Simulation summary

Compound	Case	Functional	Remark	Result
amorphous SiO2 with 4.1×10¹⁴ OH/cm²	reaction O-H* + O-Hf(NEtMe)3* → (O)2Hf(NEtMe)2* + HNEtMe (later ligand exchange; following O-H* + Hf(NEtMe)4 → O-Hf(NEtMe)3* + HNEtMe; the grafted Hf is bonded to one O of the surface), surface cell area 1.45 nm²	r2SCAN+rVV10	not checked against measurements; may be largely strain; one patch of a glass that a learned potential made	energy of reaction to the separated products -0.06 eV; ΔE_rxn (adsorbed products, before desorption) -0.68 eV; desorption energy E_des (gaseous product) 0.62 eV
Mo(110) (clean surface)	Hf atom (bonded to 3 N and 5 C) of intact adsorbed HfCp(NMe2)3, 0.89 nm⁻² coverage	r2SCAN ΔSCF on r2SCAN+rVV10 geometries	not checked against measurements; less sure for a transition metal in a compound	core-level Hf 4f7/2 binding-energy shift (relative to Hf bonded to 3 N and 5 C in gaseous HfCp(NMe2)3, after adding the adsorbate-free surface's work function) -0.05 eV; initial-state part of the Hf 4f7/2 shift (relative to Hf bonded to 3 N and 5 C in gaseous HfCp(NMe2)3, after adding the adsorbate-free surface's work function) 2.50 eV; final-state (screening) part of the Hf 4f7/2 shift (relative to Hf bonded to 3 N and 5 C in gaseous HfCp(NMe2)3, after adding the adsorbate-free surface's work function) -2.55 eV